DFT results

Task: estimate the DD-PBE0 result for an O vacancy occupied by two H in amorphous In-Ga-Zn oxide with In:Ga:Zn = 1:1:2 (Fermi level at the conduction band minimum, against ½O2 and ½H2) (remark: a learned potential made the glass; not checked against measurements).
Answer: standard deviation of the defect formation energy across sites (q = +2) 0.23 eV and standard deviation of the defect formation energy across sites (q = 0) 0.30 eV

Task: estimate the HSE06 (relaxed in HSE06) result for two H on one O site, (2H)_O, in amorphous InGaZnO₄ with a low density of 5.24 g/cm³ (Fermi level at the conduction band minimum, against ½O2 and ½H2) (remark: a learned potential made the glass; not checked against measurements).
Answer: standard deviation of the defect formation energy across sites (q = +2) 0.24 eV and standard deviation of the defect formation energy across sites (q = 0) 0.30 eV

Q: What does DFT-HSE06 give for interstitial Cl in amorphous In-Ga-Zn oxide (In:Ga:Zn = 3:2:1) (Fermi level at the conduction band minimum, against ½Cl2) (remark: a learned potential made the glass; not checked against measurements)?
A: The standard deviation of the defect formation energy across sites (q = -1) is 0.45 eV.

Q: What does HISS give for interstitial H in amorphous Ga-Zn oxide (Ga:Zn = 1:5) (Fermi level at the conduction band minimum, against ½H2) (remark: a learned potential made the glass; not checked against measurements; some of its traps are shallow in r2SCAN, and may ionise in a larger cell)?
A: The standard deviation of the defect formation energy across sites (q = -1) is 0.34 eV.

Q: What does HSE06 (relaxed in HSE06) give for nitrogen substituting for oxygen in amorphous indium gallium zinc oxide (In:Ga:Zn = 5:1:6) (Fermi level at the conduction band minimum, against ½N2 and ½O2) (remark: a learned potential made the glass; not checked against measurements, and a related check on crystals missed)?
A: The standard deviation of the defect formation energy across sites (q = +1) is 0.50 eV, the standard deviation of the defect formation energy across sites (q = 0) is 0.21 eV and the standard deviation of the defect formation energy across sites (q = -1) is 0.30 eV.

Q: What does HSE06 (relaxed in HSE06) give for interstitial F in amorphous In-Ga-Zn-O with an In:Ga:Zn atomic ratio of 2:1:3 (Fermi level at the conduction band minimum, against ½F2) (remark: a learned potential made the glass; not checked against measurements)?
A: The standard deviation of the defect formation energy across sites (q = -1) is 0.22 eV.

Task: estimate the DD-PBE0 result for chlorine interstitial defect in a-In-Zn-O, In/Zn = 5/1 (Fermi level at the conduction band minimum, against ½Cl2) (remark: a learned potential made the glass; not checked against measurements).
Answer: standard deviation of the defect formation energy across sites (q = -1) 0.49 eV

Q: What does DD-PBE0 give for chlorine substituting for oxygen in amorphous indium gallium zinc oxide (In:Ga:Zn = 2:3:1) (Fermi level at the conduction band minimum, against ½Cl2 and ½O2) (remark: a learned potential made the glass; not checked against measurements; some of its traps are shallow in r2SCAN, and may ionise in a larger cell)?
A: The standard deviation of the defect formation energy across sites (q = -1) is 0.60 eV.

Task: estimate the DD-PBE0 result for fluorine substituting for oxygen in amorphous indium gallium zinc oxide (In:Ga:Zn = 1:3:2) (Fermi level at the conduction band minimum, against ½F2 and ½O2) (remark: a learned potential made the glass; not checked against measurements).
Answer: standard deviation of the defect formation energy across sites (q = +1) 0.47 eV

Q: What does HISS give for O-site F in amorphous In-Zn mixed oxide ([In]:[Zn] = 2:1) (Fermi level at the conduction band minimum, against ½F2 and ½O2) (remark: a learned potential made the glass; not checked against measurements; only 8 of 16 sites gave a value; the sites that gave a value needn't be typical; some sites trap no further electrons; some of its traps are shallow in r2SCAN, and may ionise in a larger cell)?
A: The standard deviation of the defect formation energy across sites (q = -1) is 0.61 eV.

Task: estimate the HSE06 (relaxed in HSE06) result for O-site Cl in amorphous In-Ga mixed oxide ([In]:[Ga] = 3:1) (Fermi level at the conduction band minimum, against ½Cl2 and ½O2) (remark: a learned potential made the glass; not checked against measurements; some sites trap no further electrons).
Answer: standard deviation of the defect formation energy across sites (q = +1) 0.37 eV

Task: estimate the DFT-r2SCAN result for interstitial Cl in amorphous In-Ga oxide (In:Ga = 1:2) (Fermi level at the conduction band minimum, against ½Cl2) (remark: a learned potential made the glass; not checked against measurements).
Answer: standard deviation of the defect formation energy across sites (q = -1) 0.18 eV

Task: estimate the HSE06 (relaxed in HSE06) result for hydrogen interstitial defect in a-In-Zn-O, In/Zn = 1/3 (Fermi level at the conduction band minimum, against ½H2) (remark: a learned potential made the glass; not checked against measurements; some of its traps are shallow in r2SCAN, and may ionise in a larger cell).
Answer: standard deviation of the defect formation energy across sites (q = -1) 0.38 eV and standard deviation of E_form across sites for q = -1 (only the hydride included at q = -1) 0.22 eV

Task: estimate the HISS result for chlorine substituting for oxygen in amorphous indium gallium zinc oxide (In:Ga:Zn = 2:2:1) (Fermi level at the conduction band minimum, against ½Cl2 and ½O2) (remark: a learned potential made the glass; not checked against measurements; some of its traps are shallow in r2SCAN, and may ionise in a larger cell).
Answer: standard deviation of the defect formation energy across sites (q = -1) 0.67 eV

Task: estimate the HSE06 (relaxed in HSE06) result for O-site Cl in amorphous In-Ga mixed oxide ([In]:[Ga] = 1:1) (Fermi level at the conduction band minimum, against ½Cl2 and ½O2) (remark: a learned potential made the glass; not checked against measurements; some of its traps are shallow in r2SCAN, and may ionise in a larger cell).
Answer: standard deviation of the defect formation energy across sites (q = -1) 0.53 eV

Q: What does HISS give for O-site N in amorphous In-Zn mixed oxide ([In]:[Zn] = 1:2) (Fermi level at the conduction band minimum, against ½N2 and ½O2) (remark: a learned potential made the glass; not checked against measurements, and a related check on crystals missed)?
A: The standard deviation of the defect formation energy across sites (q = +1) is 0.41 eV and the standard deviation of the defect formation energy across sites (q = -1) is 0.29 eV.